r2SCAN meta-GGA predicts that trigonal Li$_2$Al$_2$Ta$_2$O$_9$ in P-3c1 has a D$_{calc}$ of 6.54 g/cc, a ΔE vs. competing phases of 85 meV per atom and a cohesive energy (E$_{coh}$) of 6.42 eV atom⁻¹.
r2SCAN meta-GGA gives rhombohedral CrTe in R-3m a D$_{calc}$ of 6.28 g/cc, a ΔE vs. competing phases of 34 meV per atom, a cohesive energy (E$_{coh}$) of 3.24 eV atom⁻¹ and a DOS(E$_F$) of 0.36 per eV per atom.
r2SCAN meta-GGA predicts that C40 NbSi$_2$ in P6$_2$22 has a D$_{calc}$ of 5.67 g/cc, a cohesive energy (E$_{coh}$) of 5.79 eV atom⁻¹ and a DOS(E$_F$) of 0.34 per eV per atom. Measurements on it find a density of 5.54 g/cm³ (C40).
r2SCAN meta-GGA predicts that orthorhombic Ca$_2$TaNbO$_4$F$_2$ in Pma2 has a D$_{calc}$ of 5.98 g/cc, a ΔE vs. competing phases of 20 meV per atom and a cohesive energy (E$_{coh}$) of 6.48 eV atom⁻¹.
r2SCAN meta-GGA gives cubic CsRbIn$_2$O$_3$ in P2$_1$3 a D$_{calc}$ of 5.33 g/cc, a ΔE vs. competing phases of 38 meV per atom and a cohesive energy (E$_{coh}$) of 3.60 eV atom⁻¹.
r2SCAN meta-GGA gives RhZn2Al in Fm-3m a D$_{calc}$ of 7.88 g/cc, a ΔE vs. competing phases of 294 meV per atom, a cohesive energy (E$_{coh}$) of 3.28 eV atom⁻¹ and a DOS(E$_F$) of 0.33 per eV per atom.
r²SCAN+U predicts that TaV2O6 in P41 has a D$_{calc}$ of 6.57 g/cc and a ΔE vs. competing phases of 6 meV per atom.
r²SCAN+U gives tetragonal FeNb$_{11}$O$_{12}$ in I4/mmm a D$_{calc}$ of 7.08 g/cc, a ΔE vs. competing phases of 74 meV per atom and a DOS(E$_F$) of 0.32 per eV per atom.
r2SCAN meta-GGA predicts that orthorhombic FeCoB$_2$ in Pmmn has a D$_{calc}$ of 7.19 g/cc, a ΔE vs. competing phases of 13 meV per atom, a cohesive energy (E$_{coh}$) of 5.71 eV atom⁻¹ and a DOS(E$_F$) of 0.39 per eV per atom.
r2SCAN meta-GGA gives Al4B6O15 in R3 a D$_{calc}$ of 2.80 g/cc, a ΔE vs. competing phases of -6 meV per atom and a cohesive energy (E$_{coh}$) of 6.65 eV atom⁻¹.
r²SCAN+rVV10 predicts that tetragonal Zn$_2$SnS$_2$Cl$_4$ in P-4m2 has a D$_{calc}$ of 3.42 g/cc, a ΔE vs. competing phases of 41 meV per atom and a cohesive energy (E$_{coh}$) of 3.11 eV atom⁻¹.
r2SCAN meta-GGA predicts that monoclinic Cs$_9$Sc(BO$_3$)$_4$ in C2 has a D$_{calc}$ of 4.11 g/cc, a ΔE vs. competing phases of 54 meV per atom and a cohesive energy (E$_{coh}$) of 4.91 eV atom⁻¹.
r²SCAN+U gives rhombohedral CaNi$_4$O$_8$ in R-3m a D$_{calc}$ of 4.32 g/cc and a ΔE vs. competing phases of 24 meV per atom.
r2SCAN meta-GGA predicts that monoclinic HfZrC in C2/m has a D$_{calc}$ of 9.27 g/cc, a ΔE vs. competing phases of 41 meV per atom, a cohesive energy (E$_{coh}$) of 7.28 eV atom⁻¹ and a DOS(E$_F$) of 0.58 per eV per atom.
r2SCAN meta-GGA gives orthorhombic Y$_3$Pd$_7$Au$_2$ in Cmmm a D$_{calc}$ of 11.08 g/cc, a ΔE vs. competing phases of 9 meV per atom, a cohesive energy (E$_{coh}$) of 4.88 eV atom⁻¹ and a DOS(E$_F$) of 0.14 per eV per atom.
r²SCAN+rVV10 gives orthorhombic BaMgI$_4$ in Pnma a D$_{calc}$ of 4.18 g/cc, a ΔE vs. competing phases of 82 meV per atom and a cohesive energy (E$_{coh}$) of 3.20 eV atom⁻¹.